Simulation summary

## amorphous InGaZnO$_4$ cooled from the melt at 270 K/ps, O atom (bonded to 1 In, 1 Ga and 1 Zn at 1.79 to 2.07 Å), defect-free, melt-quenched sample 4
r2SCAN with semicore states results
remark: such values missed their lab check; a learned potential made the glass
C_Q(¹⁷O): 5.86 MHz